- Mo(CO)6 adsorbed on aminated monoclinic HfO2(001), with 3.8 bridging NH2 and 3.8 bridging OH per nm², coverage 0.95 per nm², intact: RPA@PBEsol//r²SCAN+rVV10 (remark: not checked against measurements; the surface is metastable, as it has a lower form) adsorption energy, defined as E(adsorbate/surface) − E(surface) − E(free adsorbate) -0.49 eV